DFT results

| Formula | System | Functional | Remark | Result |
|---|---|---|---|---|
| V_O with added S near the a-Al2O3/a-InGaZnO4 interface | 0.7 Å into the a-InGaZnO4 from interface 2 | HSE06 | one site in one model; the glass itself may hold the carrier; includes a wider rearrangement of the stack; an unsure charge correction; this method missed its lab check | +4/0 CTL referenced to the VBM of amorphous InGaZnO4 1.95 eV |
| oxygen-vacancy–nitrogen complex near the amorphous SiO2/amorphous InGaZnO4 interface (model no. 2) | 2.3 Å into the a-InGaZnO4 from interface 1 | HISS | one site in one model; a metastable level in HSE06; the glass itself may hold the carrier; includes a wider rearrangement of the stack; the same calculation in HSE06 missed its lab check | +1/0 CTL referenced to the VBM of amorphous InGaZnO4 2.63 eV |